| crystal | case | theory | mean bond length d_N–Si from the defect N to its 3 nearest Si atoms (64-atom host supercell, 1×1×1 k-mesh) [Å] |
|---|---|---|---|
| Si | pair made of a substitutional Bi impurity and N in an interstitial position, Cs-symmetric defect, net charge +1 | HSE06 at r²SCAN's lattice | 1.731 |